Calculated properties

| compound | space group | system | theory | remark | result |
|---|---|---|---|---|---|
| β-Si3N4 | P63/m | Sn on Si's site | DD-RSH-CAM | the carriers may be the host's own; a charge may not be stable | transition level above valence band (-2/-4) 6.56 eV; transition level below conduction band (-2/-4) 0.32 eV |
| bare Si(100) slab with p(2×2) dimer buckling | - | C atom (bonded to 3 H and O; one of 4 alike) of intact adsorbed Ti(OMe)4, coverage 0.85 per nm² | r2SCAN ΔSCF on r2SCAN+rVV10 geometries | its lab check passed, but had no case like this; less sure, as electrons probably drifted into a level that the hole pulls down | core-level C 1s binding energy (from the vacuum level of the adsorbate-free surface, calibrated to one measured line) 291.88 eV |
| wurtzite GaN with 4.17% Sr and 4.17% Si on the cation sublattice | - | stress-free, one quasi-random Ga44Sr2Si2N48 cell, single domain | DFT-HSE06 | not checked against measurements | elastic constant C11 339 GPa; elastic constant C12 128 GPa; elastic constant C13 100 GPa; elastic constant C33 371 GPa; elastic constant C44 92 GPa |
| reaction TiCpCl3* + H* → TiCl3* + CpH* on Si-terminated C49-TiSi2(021) (axes a < c < b) | - | - | optB88-vdW//rev-vdW-DF2 | the same calculation in rev-vdW-DF2 missed its lab check; only an estimate, as no saddle converged | activation barrier from the separately adsorbed reactants 1.41 eV |